Simulation summary

crystal	space group	method	bulk elastic modulus [GPa]
ZnSc2O4	Pnma	r2SCAN	124
tetragonal Fe$_{3}$Ni$_{12}$Zn	P4/mmm	r2SCAN	206
Y8CN3	R-3m	r2SCAN	75
tetragonal ScTe$_{4}$	P4/mcc	r2SCAN+rVV10	30